## OH⁻ attack on a SiH$_{2}$(GeH$_{3}$)-GeH$_{3}$ cluster representing SiGe with Si–Ge bond rupture in aqueous medium, 3 extra explicit H2O, [etchant] = 1 M, direct, adduct-free alternative to the lowest pathway found
ωB97M-V/SMD//B3LYP-D4 results
remark: this method missed its lab check; ωB97M-V's barriers for Ge and SiGe are far above those from measured etch rates
Gibbs energy barrier at 25 °C (largest rise from the reactants or any minimum reached first): 60.9 kJ/mol

## the aqueous cleavage of the Si-N bond of Si(OH)2-NH in the ring Si(OH)2NH(SiH2NH)3 (a cluster model of silicon nitride) by F⁻, 3 further explicit waters, etchant at 1 mol/L, associative path
PBE0-D3(BJ)/SMD//B3LYP-D4 results
remark: this method missed its lab check; ωB97M-V's Si-N barriers are far below those from measured etch rates
Gibbs energy barrier at 25 °C (largest rise from the reactants or any minimum reached first): 76.2 kJ/mol
log10 of the Eyring rate per bond in s⁻¹ (25 °C, 1 mol/L of etchant): -0.6

## Si-H bond cleavage in Si(GeH$_{3}$)(OH)$_{2}$-H (a cluster model of SiGe) by F⁻ in aqueous solution, 1 M etchant, 3 more waters treated explicitly, associative channel
LC-ωPBE-D3(BJ)/SMD//B3LYP-D4 results
remark: this method missed its lab check
Gibbs energy barrier at 25 °C (largest rise from the reactants or any minimum reached first): 80.5 kJ/mol
log10 of the Eyring rate per bond in s⁻¹ (25 °C, 1 mol/L of etchant): -1.3

## cleavage of the silicon–bromine bond by aqueous F⁻ on a halogen-etched silicon surface modeled as a Si(SiH$_{3}$)$_{3}$–Br cluster, 1 M etchant, 3 more waters treated explicitly, associative channel
r2SCAN-D4/SMD//B3LYP-D4 results
remark: this method missed its lab check; rough, as its top isn't a saddle
Gibbs energy barrier at 25 °C (largest rise from the reactants or any minimum reached first): 51.0 kJ/mol
log10 of the Eyring rate per bond in s⁻¹ (25 °C, 1 mol/L of etchant): 3.9

## OH⁻ attack on a Si(CH$_{2}$SiH$_{3}$)(OH)$_{2}$-NHSiH$_{3}$ cluster representing SiCN with Si–N bond rupture in aqueous medium, microsolvated by 3 extra waters, 1 mol/L etchant, associative route, not the most favorable path found
r2SCAN-D4/SMD//B3LYP-D4 results
remark: this method missed its lab check; ωB97M-V's Si-N barriers are far below those from measured etch rates
Gibbs energy barrier at 25 °C (largest rise from the reactants or any minimum reached first): 70.6 kJ/mol

## aqueous Si-N bond scission in Si(NHSiH$_{3}$)$_{2}$(NH$_{2}$)-NH$_{2}$ (a cluster representing silicon nitride) by HF in the presence of H$_{3}$O⁺, 3 further explicit waters, etchant at 1 mol/L, its parts already together, a second alternative to the lowest path found, associative path
PBE0-D3(BJ)/SMD//B3LYP-D4 results
remark: this method missed its lab check; rough, as a constrained structure stands in for a saddle; ωB97M-V's Si-N barriers are far below those from measured etch rates
Gibbs energy barrier at 25 °C (largest rise from the reactants or any minimum reached first): 43.3 kJ/mol

## HF-induced splitting of Ge(OH)$_{2}$F-OGe(OH)$_{3}$ (GeO$_{2}$ model cluster) at its Ge–O bond under aqueous conditions, 1 M etchant, 3 more waters treated explicitly, associative channel
PBE0-D3(BJ)/SMD//B3LYP-D4 results
remark: this method missed its lab check
Gibbs energy barrier at 25 °C (largest rise from the reactants or any minimum reached first): 25.0 kJ/mol
log10 of the Eyring rate per bond in s⁻¹ (25 °C, 1 mol/L of etchant): 8.4

## the aqueous cleavage of the Si-O bond of Si(OH)3-OSiH3 (a cluster model of SiO2) by water, no further explicit waters, etchant at 1 mol/L, an alternative to the lowest path found, direct path with no adduct
DLPNO-CCSD(T)/CBS//B3LYP-D4 plus ωB97M-V/SMD solvation results
remark: this method missed its lab check
Gibbs energy barrier at 25 °C (largest rise from the reactants or any minimum reached first): 154.7 kJ/mol

## HF$_{2}$⁻ attack on an Y(OH)F(H$_{2}$O)-OY(OH)$_{2}$(H$_{2}$O) cluster representing Y$_{2}$O$_{3}$ with Y–O bond rupture in aqueous medium, +3 explicit H₂O, c(etchant) = 1 mol/L, metal first coordinates the entering group, alternative to the most favorable path found
r2SCAN-D4/SMD//B3LYP-D4 results
remark: this method missed its lab check; the metal has fewer neighbors than in many solids, so may react far more easily than its film; the metal may hold too few waters; ωB97M-V's barriers on metals are below measured ones; forms with a further bridge, which can be much lower, were left out
Gibbs energy barrier at 25 °C (largest rise from the reactants or any minimum reached first): 36.1 kJ/mol

## oxidation of the Ge–H bond in the Ge cluster model GeH(GeH$_{3}$)$_{2}$-H by peracetic acid in aqueous solution, extra explicit H2O: 3, etchant: 1 mol/L, mechanism: one-step oxidation
r2SCAN-D4/SMD//B3LYP-D4 results
remark: this method missed its lab check; B3LYP-D4 and ωB97M-V disagree, so the saddle may be misplaced; ωB97M-V's barriers for Ge and SiGe are far above those from measured etch rates
Gibbs energy barrier at 25 °C (largest rise from the reactants or any minimum reached first): 64.0 kJ/mol
log10 of the Eyring rate per bond in s⁻¹ (25 °C, 1 mol/L of etchant): 1.6

## Si–O bond cleavage in the silicon oxynitride cluster model Si(NH$_{2}$)$_{2}$(OH)-OSiH$_{3}$ by HF together with H$_{3}$O⁺ in aqueous solution, 3 extra explicit H2O, [preassociated etchant] = 1 M, associative alternative to the lowest-energy path found
r2SCAN-D4/SMD//B3LYP-D4 results
remark: this method missed its lab check; rough, as a constrained structure stands in for a saddle
Gibbs energy barrier at 25 °C (largest rise from the reactants or any minimum reached first): 39.9 kJ/mol

## aqueous cleavage of the Si-Si bond of Si(OSiH3)(SiH3)2-SiH3 (a cluster model of silicon under its native oxide) by water, model with 3 extra explicit waters, reacting associatively in pure water
PBE0-D3(BJ)/SMD//B3LYP-D4 results
remark: this method missed its lab check; a lower path may exist
Gibbs energy barrier at 25 °C (largest rise from the reactants or any minimum reached first): 107.4 kJ/mol
log10 of the Eyring rate per bond in s⁻¹ (25 °C, in pure water): -6.0

## cleavage of the Si–O bond in Si(CH$_{3}$)$_{2}$(OH)-OSi(OH)$_{3}$, a molecular model of low-k organosilicate glass, by aqueous HF, 1 M etchant, 3 more waters treated explicitly, associative channel
PBE0-D3(BJ)/SMD//B3LYP-D4 results
remark: this method missed its lab check
Gibbs energy barrier at 25 °C (largest rise from the reactants or any minimum reached first): 84.6 kJ/mol
log10 of the Eyring rate per bond in s⁻¹ (25 °C, 1 mol/L of etchant): -2.0

## aqueous cleavage of the Zn-O bond of Zn(OH)(H2O)2-OZn(OH)(H2O)2 (a cluster model of an oxide of In, Ga, Zn or Sn, such as IGZO or ITO) by water (helped by NH3), 3 additional explicit water molecules, 1 M etchant, hydrolysis
LC-ωPBE-D3(BJ)/SMD//B3LYP-D4 results
remark: this method missed its lab check; the metal has fewer neighbors than in many solids, so may react far more easily than its film; the metal may hold too few waters; ωB97M-V's barriers on metals are below measured ones; forms with a further bridge, which can be much lower, were left out
Gibbs energy barrier at 25 °C (largest rise from the reactants or any minimum reached first, even off the path): 70.2 kJ/mol
log10 of the Eyring rate per bond in s⁻¹ (25 °C, 1 mol/L of etchant): 0.5

## ethylenediamine-assisted hydrolysis of the Si–O bond in SiF$_{3}$-OSiH$_{3}$ (SiO$_{2}$ cluster model) in aqueous solution, second alternative to the lowest reaction path found, via an associative mechanism, 3 extra explicit waters, c(etchant) = 1 mol/L
ωB97M-V/SMD//B3LYP-D4 results
remark: this method missed its lab check; rough, as a constrained structure stands in for a saddle
Gibbs energy barrier at 25 °C (largest rise from the reactants or any minimum reached first): 58.3 kJ/mol

## aqueous cleavage of the P-O bond of PO(OH)2-OSi(OH)3 (a cluster model of phosphosilicate glass) by F⁻, 3 further explicit waters, etchant at 1 mol/L, an alternative to the lowest path found, dissociative path
ωB97M-V/C-PCM//B3LYP-D4 results
remark: this method missed its lab check; rough, as a constrained structure stands in for a saddle
Gibbs energy barrier at 25 °C (largest rise from the reactants or any minimum reached first): 152.5 kJ/mol

## ethylenediamine-assisted hydrolysis of the Si–O bond in Si(OH)$_{3}$-OSiH$_{3}$ (SiO$_{2}$ cluster model) in aqueous solution, microsolvated by 3 extra waters, 1 mol/L etchant, associative route, not the most favorable path found
LC-ωPBE-D3(BJ)/SMD//B3LYP-D4 results
remark: this method missed its lab check
Gibbs energy barrier at 25 °C (largest rise from the reactants or any minimum reached first): 53.8 kJ/mol

## aqueous cleavage of the Si-N bond of Si(NHSiH3)3-NH2 (a cluster model of silicon nitride) by HO2⁻ (keeping its O-O bond), microsolvated by 3 extra waters, 1 mol/L etchant, associative route, not the most favorable path found
LC-ωPBE-D3(BJ)/SMD//B3LYP-D4 results
remark: this method missed its lab check; ωB97M-V's Si-N barriers are far below those from measured etch rates
Gibbs energy barrier at 25 °C (largest rise from the reactants or any minimum reached first): 51.6 kJ/mol

## H$_{3}$PO$_{4}$-mediated aqueous Si–N bond hydrolysis in the Si(OSiH$_{3}$)(NH$_{2}$)$_{2}$-NHSiH$_{3}$ cluster model of SiO_xN_y, microsolvated by 3 extra waters, 1 mol/L etchant, associative route, not the most favorable path found
PBE0-D3(BJ)/SMD//B3LYP-D4 results
remark: this method missed its lab check; ωB97M-V's Si-N barriers are far below those from measured etch rates
Gibbs energy barrier at 25 °C (largest rise from the reactants or any minimum reached first): 87.1 kJ/mol

## the aqueous cleavage of the Si-N bond of Si(OH)3-NHSiF3 (a cluster model of silicon nitride) by HF, 3 further explicit waters, etchant at 1 mol/L, associative path
PBE0-D3(BJ)/SMD//B3LYP-D4 results
remark: this method missed its lab check; ωB97M-V's Si-N barriers are far below those from measured etch rates
Gibbs energy barrier at 25 °C (largest rise from the reactants or any minimum reached first): 58.4 kJ/mol
log10 of the Eyring rate per bond in s⁻¹ (25 °C, 1 mol/L of etchant): 2.6

## Ge–Si bond oxidation in Ge(SiH$_{3}$)(OH)$_{2}$-SiH$_{3}$ (SiGe model cluster) by aqueous HO$_{2}$⁻, 1 further explicit water, etchant at 1 mol/L, an alternative to the lowest path found, multistep oxidation
r2SCAN-D4/SMD//B3LYP-D4 results
remark: this method missed its lab check; rough, as a constrained structure stands in for a saddle; with so few waters the separated reactants lie too high, so the etchant seems too reactive; ωB97M-V's barriers for Ge and SiGe are far above those from measured etch rates
Gibbs energy barrier at 25 °C (largest rise from the reactants or any minimum reached first): 20.4 kJ/mol

## the aqueous cleavage of the Al-N bond of [Al(OH)3-NH2]⁻ (a cluster model of AlN in an alkali) by HF with H3O⁺, 3 further explicit waters, etchant at 1 mol/L, its parts already together, a path on which the metal first binds the new group
ωB97M-V/C-PCM//B3LYP-D4 results
remark: this method missed its lab check; the metal has fewer neighbors than in many solids, so may react far more easily than its film; the metal may hold too few waters; ωB97M-V's barriers on metals are below measured ones
Gibbs energy barrier at 25 °C (largest rise from the reactants or any minimum reached first): 23.6 kJ/mol
log10 of the Eyring rate per bond in s⁻¹ (25 °C, 1 mol/L of preassociated etchant): 8.7

## aqueous cleavage of the Si-C bond of Si(OH)3-CH=CH2 (a cluster model of a low-k film, as made or after a plasma) by water, extra explicit H2O: 3, medium: pure water, mechanism: direct with no adduct
PBE0-D3(BJ)/SMD//B3LYP-D4 results
remark: this method missed its lab check; a lower path may exist
Gibbs energy barrier at 25 °C (largest rise from the reactants or any minimum reached first): 159.1 kJ/mol
log10 of the Eyring rate per bond in s⁻¹ (25 °C, in pure water): -15.1

## Si-N bond breaking by H2O, with assistance from H$_{3}$PO$_{4}$, in the water-solvated Si(NH$_{2}$)$_{3}$-NHCH$_{3}$ cluster model of SiCN, microsolvated by 3 extra waters, 1 mol/L etchant, associative route, not the most favorable path found
PBE0-D3(BJ)/SMD//B3LYP-D4 results
remark: this method missed its lab check; ωB97M-V's Si-N barriers are far below those from measured etch rates
Gibbs energy barrier at 25 °C (largest rise from the reactants or any minimum reached first): 48.4 kJ/mol

## HF$_{2}$⁻ attack on a Ge(SiH$_{3}$)$_{2}$F-SiH$_{3}$ cluster representing SiGe with Ge–Si bond rupture in aqueous medium, with 3 extra water molecules treated explicitly, 1 mol L⁻¹ etchant, direct pathway involving no adduct
r2SCAN-D4/SMD//B3LYP-D4 results
remark: this method missed its lab check; ωB97M-V's barriers for Ge and SiGe are far above those from measured etch rates
Gibbs energy barrier at 25 °C (largest rise from the reactants or any minimum reached first): 139.1 kJ/mol
log10 of the Eyring rate per bond in s⁻¹ (25 °C, 1 mol/L of etchant): -11.6

## aqueous reaction of water with the GeTe model cluster GeH$_{2}$(OH)-TeGeH$_{3}$ that breaks the Ge–Te bond, extra explicit H2O: 3, medium: pure water, mechanism: direct with no adduct
PBE0-D3(BJ)/SMD//B3LYP-D4 results
remark: this method missed its lab check
Gibbs energy barrier at 25 °C (largest rise from the reactants or any minimum reached first): 60.8 kJ/mol
log10 of the Eyring rate per bond in s⁻¹ (25 °C, in pure water): 2.1

## Si–Si bond cleavage in the silicon cluster model SiH(SiH$_{3}$)$_{2}$-SiH$_{3}$ by OH⁻ in the presence of N(CH$_{3}$)$_{4}$⁺ in aqueous solution, 3 additional explicit water molecules, 1 M preassociated etchant, associative pathway
LC-ωPBE-D3(BJ)/SMD//B3LYP-D4 results
remark: this method missed its lab check
Gibbs energy barrier at 25 °C (largest rise from the reactants or any minimum reached first): 72.5 kJ/mol
log10 of the Eyring rate per bond in s⁻¹ (25 °C, 1 mol/L of preassociated etchant): 0.1

## aqueous-phase Si–N bond breaking by HCl in silicon nitride modeled by the SiF$_{3}$-NHSiH$_{3}$ cluster, 3 extra explicit H2O, [preassociated etchant] = 1 M, associative alternative to the lowest-energy path found
r2SCAN-D4/SMD//B3LYP-D4 results
remark: this method missed its lab check; ωB97M-V's Si-N barriers are far below those from measured etch rates
Gibbs energy barrier at 25 °C (largest rise from the reactants or any minimum reached first): 63.8 kJ/mol

## cleavage of the silicon–chlorine bond by aqueous F⁻ on a halogen-etched silicon surface modeled as a SiH(SiH$_{3}$)$_{2}$–Cl cluster, microsolvated by 3 extra waters, 1 mol/L etchant, associative route, not the most favorable path found
ωB97M-V/SMD//B3LYP-D4 results
remark: this method missed its lab check; rough, as a constrained structure stands in for a saddle
Gibbs energy barrier at 25 °C (largest rise from the reactants or any minimum reached first): 33.0 kJ/mol

## the aqueous cleavage of the Si-Cl bond of SiCl3-Cl by F⁻, 3 further explicit waters, etchant at 1 mol/L, associative path
DLPNO-CCSD(T)/CBS//B3LYP-D4 plus ωB97M-V/SMD solvation results
remark: this method missed its lab check; rough, as its top isn't a saddle
Gibbs energy barrier at 25 °C (largest rise from the reactants or any minimum reached first): 44.0 kJ/mol
log10 of the Eyring rate per bond in s⁻¹ (25 °C, 1 mol/L of etchant): 5.1

## the aqueous cleavage of the Si-N bond of Si(CH3)(OH)2-NHSiH3 (a cluster model of SiCN) by HF, 3 further explicit waters, etchant at 1 mol/L, associative path
ωB97M-V/SMD//B3LYP-D4 results
remark: this method missed its lab check; ωB97M-V's Si-N barriers are far below those from measured etch rates
Gibbs energy barrier at 25 °C (largest rise from the reactants or any minimum reached first): 49.1 kJ/mol
log10 of the Eyring rate per bond in s⁻¹ (25 °C, 1 mol/L of etchant): 4.2
log10 of the second-order Eyring rate constant per bond in L mol⁻¹ s⁻¹ (25 °C, dilute limit): 4.2

## aqueous-phase Si–F scission of Si(OH)$_{3}$-F by H$_{3}$PO$_{4}$, 1 M etchant, 3 more waters treated explicitly, associative channel
PBE0-D3(BJ)/SMD//B3LYP-D4 results
remark: this method missed its lab check
Gibbs energy barrier at 25 °C (largest rise from the reactants or any minimum reached first): 64.5 kJ/mol
log10 of the Eyring rate per bond in s⁻¹ (25 °C, 1 mol/L of etchant): 1.5